First-principles data

When Er on C's site in 3C-SiC in F-43m (charge +3, Er relaxed off the site, like an interstitial beside a vacancy, no free-carrier scattering, 1e20 defects/cm³) is calculated with r²SCAN + T-matrix and Boltzmann transport (remark: this method missed its lab check on dopants that give free carriers; the defect's scattering is probably a little low; may not be converged in the phonon mesh), the LTC at 300 K with a 20 nm boundary MFP is 25.3 W m⁻¹ K⁻¹, the LTC at 300 K with a 100 nm boundary MFP is 47.5 W m⁻¹ K⁻¹ and the LTC at 300 K with a 1000 nm boundary MFP is 66.0 W m⁻¹ K⁻¹.
We ran r²SCAN + T-matrix and Boltzmann transport on the Ir_Al defect in w-AlN (charge state +2, free-carrier scattering neglected, defect concentration 1 × 10²⁰ cm⁻³, directionally averaged) (remark: this method missed its lab check on dopants that give free carriers; the defect's scattering is probably a little low) and found that its LTC at 300 K with a 20 nm boundary MFP is 27.1 W m⁻¹ K⁻¹, its LTC at 300 K with a 100 nm boundary MFP is 52.2 W m⁻¹ K⁻¹ and its LTC at 300 K with a 1000 nm boundary MFP is 73.4 W m⁻¹ K⁻¹.
We ran HSE06 (partly with r²SCAN force constants) + T-matrix and Boltzmann transport on Ca on Al's site in alpha-Al2O3 in R-3c (charge -1, no free-carrier scattering, 1e20 defects/cm³, averaged over directions) (remark: the same calculation in r2SCAN missed its lab check on dopants that give free carriers; the defect's scattering is probably a little low) and found that its LTC at 300 K with a 20 nm boundary MFP is 10.9 W m⁻¹ K⁻¹, its LTC at 300 K with a 100 nm boundary MFP is 17.3 W m⁻¹ K⁻¹ and its LTC at 300 K with a 1000 nm boundary MFP is 25.3 W m⁻¹ K⁻¹.